Task: estimate the DFT-PBEsol result for the (100) surface of CeRuPO [P4/nmm] (6.0 Å film).
Answer: surface formation energy 1.79 J/m2